First-principles data

Task: estimate the r2SCAN meta-GGA result for HfRhCu2 in I4/mmm.
Answer: maximum ρλ over the transport axes 20.3 ×10⁻¹⁶ Ω m²

Task: estimate the r2SCAN meta-GGA result for Ca4ZrNb3N8 in R-3m.
Answer: imaginary dielectric function ε2 (interband only) at 0.5 eV 13, imaginary dielectric function ε2 (interband only) at 0.75 eV 3.7, imaginary dielectric function ε2 (interband only) at 1 eV 1.7, imaginary dielectric function ε2 (interband only) at 1.25 eV 1.1, imaginary dielectric function ε2 (interband only) at 1.5 eV 0.82 and imaginary dielectric function ε2 (interband only) at 2 eV 0.83

Task: estimate the r2SCAN meta-GGA result for Li1 Nb1 O8 P2 in C2/m.
Answer: valence-band separation Ev1 − Ev2 0.21 eV

Task: estimate the r2SCAN meta-GGA result for Ag4 Ba2 Sn1 Zn3 in P4̄m2.
Answer: formation enthalpy -0.24 eV per atom

Q: What does r2SCAN meta-GGA give for Al9 Sr1 Y2 in R3̄m?
A: The nearest-neighbour spacing d(Al–Al) is 2.73 angstrom, the minimum Y–Al interatomic distance is 3.21 angstrom and the minimum Sr–Al interatomic distance is 3.26 angstrom.

Q: What does r²SCAN+rVV10 give for Bi2 O10 Te2 W1 in C2/c?
A: The Bi 6s orbital occupancy per atom is 1.8, the VBM-referenced center of mass of the occupied Bi 6s partial DOS is -8.07 eV, the Bi 6p orbital occupancy per atom is 1.2, the VBM-referenced center of mass of the occupied Bi 6p partial DOS is -4.12 eV, the W 5d orbital occupancy per atom is 3.1 and the VBM-referenced center of mass of the occupied W 5d partial DOS is -4.42 eV.

Q: What does r2SCAN meta-GGA give for ordered Ba₀.₅Sr₀.₅Si₂ in C222₁?
A: The nearest-neighbour spacing d(Si–Si) is 2.40 angstrom, the minimum Sr–Si interatomic distance is 3.29 angstrom and the minimum Ba–Si interatomic distance is 3.33 angstrom.

Task: estimate the r²SCAN+rVV10 result for SrAs2S4 in P1.
Answer: cell volume per atom 25.5 Å³/atom

Q: What does r2SCAN meta-GGA give for Rh3InGe2 in P63/mmc?
A: The shear modulus of elasticity is 56.0 GPa, the modulus of elasticity in tension is 150 GPa, the Poisson's ratio ν is 0.34, the calculated density is 10.1 g/cm^3, the bulk modulus under hydrostatic loading is 151 GPa and the universal anisotropy index (5G_V/GR + KV/KR − 6) is 1.2.

Task: estimate the r²SCAN+rVV10 result for La1 S2 Tl1 in R3̄m.
Answer: formation enthalpy -1.74 eV per atom

Q: What does r2SCAN meta-GGA give for Pd7Pt2Bi2 in Imm2?
A: The mean Pd Bader volume is 16.3 Å^3, the mean Pt Bader volume is 18.1 Å^3 and the mean Bi Bader volume is 20.1 Å^3.

Q: What does r²SCAN+rVV10 give for C₁₄H₁₈Cl₂N₂O₂Ti in Cc?
A: The valence-band separation Ev1 − Ev2 is 0.00 eV.

Q: What does r2SCAN meta-GGA give for Cr5B2P in I4/mcm (remark: metallic, and in good metals electrons carry most of the heat)?
A: The bulk-to-shear modulus ratio is 1.11, the longitudinal sound velocity is 7.84 km/s, the S-wave velocity VS is 5.02 km/s, the mean acoustic wave velocity is 5.51 km/s, the Debye temperature (ΘD) is 761 K and the κ_min is 2.1 W/mK.

Task: estimate the r2SCAN meta-GGA result for Al4 Pt3 Ru1 Y2 in P4̄m2.
Answer: mean Y Bader volume 15.5 Å^3, mean Ru Bader volume 24.7 Å^3, mean Pt Bader volume 32.9 Å^3 and mean Al Bader volume 6.8 Å^3

Q: What does r2SCAN meta-GGA give for Rb2KScF6 in P21/c?
A: The electric field gradient Vzz at Rb is -2.14 ×10²¹ V/m², the EFG asymmetry (Rb) is 0.65, the magnitude of the Rb quadrupole coupling constant is 6.92 MHz, the highest pure quadrupole resonance frequency of rubidium is 3.69 MHz, the electric field gradient Vzz at K is 0.29 ×10²¹ V/m² and the EFG asymmetry (K) is 0.28.

Task: estimate the r2SCAN meta-GGA result for BiCm₃Ru₄O₁₄ in C2.
Answer: formation enthalpy -2.02 eV per atom